Computed values

We ran PBEsol on cubic CoFe₂O₄ (cobalt ferrite) (space group Fd3̄m) (under biaxial strain of -1% in the (001) plane) and found that its atomic volume is 9 Å³ per atom.
When hexagonal TiWAlC (space group P6̄m2) (at p = 8 GPa) is calculated with PBE, the near-Fermi-level density of states (DOS, window half-width ≈ 0.2 eV) is 0.531 states/eV per atom.